Computed values

clean (110) facet of Mo, reaction MoOCl4 → MoOCl4* (between the inhibitors) at a full inhibitor layer of butanal (bound by butanal → C4H7O* + ½ H2; 5.9 per nm²), less one molecule per cell,, slab cell with a surface area of 1.54 nm²; optB88-vdW//r²SCAN+rVV10 (remark: not checked against measurements; other bonds change too); adsorbed-product state energy with respect to the isolated reactants -1.89 eV
clean (111) facet of Cu, reaction HfCp2Cl2 → Hf(C5H5)Cl2* + C5H5* (HfCp2Cl2 = dichlorobis(cyclopentadienyl)hafnium), slab cell with a surface area of 0.88 nm²; r²SCAN+rVV10 (remark: not checked against measurements); adsorbed-product state energy with respect to the isolated reactants -1.23 eV
amorphous Si3N4 surface with 4.3 NH2 nm⁻² and 4.3 NH nm⁻², reaction NH2* + MeSO3H → O3SMe* + NH3 (MeSO3H = methanesulfonic acid), slab cell with a surface area of 1.16 nm²; ωB97M-V//r²SCAN+rVV10 (remark: not checked against measurements; its edge-sharing tetrahedra may be unusually reactive; one patch of a glass that a learned potential made; the slab has a lower form); adsorbed-product state energy with respect to the isolated reactants -1.41 eV; overall reaction energy, separated reactants to separated products -1.06 eV; desorption energy of the gaseous by-product 0.35 eV
reaction of adsorbed WBr5 with adsorbed Si to form adsorbed WBr4 and adsorbed SiBr on the Si-terminated (112) surface of WSi2 in the tetragonal structure; optB88-vdW//rev-vdW-DF2 (remark: this method puts whole depositions too far uphill; the surface itself rearranges); reaction energy at infinite separation of the adsorbed species -0.13 eV
the reaction Al(C2H5)I2* → Al(C2H5)I* + I* on Al-terminated Al3Ti(110); r²SCAN+rVV10//rev-vdW-DF2 (remark: this method puts whole depositions too far uphill); reaction energy at infinite separation of the adsorbed species 0.01 eV
the reaction cyclo[C(CH2CH3)(O)CHCHCHCH]* → cyclo[C(CH2CH3)(O)CHCCHCH]* + H* on Rh(211); RPBE//rev-vdW-DF2 (remark: not checked against measurements); reaction energy at infinite separation of the adsorbed species 0.66 eV
step in which adsorbed CHC(O)CHCC(C)CC and adsorbed O react to give adsorbed CCC(C)CCHC(C)O and adsorbed OH on Ru(10-11); rev-vdW-DF2 (remark: not checked against measurements); reaction energy at infinite separation of the adsorbed species 0.40 eV
the reaction Ta(CH3)3Cl* → Ta(CH3)3* + Cl* on Si-terminated TaSi2(10-12); RPBE//rev-vdW-DF2 (remark: this method puts whole depositions too far uphill; the surface itself rearranges); reaction energy at infinite separation of the adsorbed species -0.54 eV
amorphous HfO2 with 6.7 OH per nm², reaction O-H* + HfCp2Cl2 → O-Hf(C5H5)Cl2* + CpH (HfCp2Cl2 = dichlorobis(cyclopentadienyl)hafnium) at a full inhibitor layer of acetic acid (bound by AcOH + OH* → C2H3O2* + H2O; 6.7 per nm²), less one molecule per cell,, 1.19 nm² cell; optB88-vdW//r²SCAN+rVV10 (remark: not checked against measurements; a surface atom is drawn up, over an unknown barrier; one patch of a glass that a learned potential made); adsorbed-product state energy with respect to the isolated reactants -1.29 eV; overall reaction energy, separated reactants to separated products -0.74 eV
dissociation of adsorbed SiCl2I2 into SiClI2* and Cl* on Si-terminated t-MoSi2(112) (tetragonal); optB88-vdW//rev-vdW-DF2 (remark: not checked against measurements; an adsorbate has partly split); reaction energy at infinite separation of the adsorbed species -1.15 eV
α-cristobalite SiO2(101) with an F coverage of 4.9 nm⁻², etch step (*O)2SiF2 + H(g) → (*O)SiHF2 + *O• (H• breaking the Si-O back bond, from the Si side; once the site has reacted with 1 HF), A = 1.63 nm² per surface cell; r²SCAN+rVV10 (remark: not checked against measurements; other bonds change too); reaction energy from the separated reactants to the product 1.73 eV
reaction CH3C(CH2)CH2* → tmm* + H* on Al-terminated θ-CuAl2(001), tmm: trimethylenemethane; r²SCAN+rVV10//rev-vdW-DF2 (remark: not checked against measurements); reaction energy at infinite separation of the adsorbed species -0.27 eV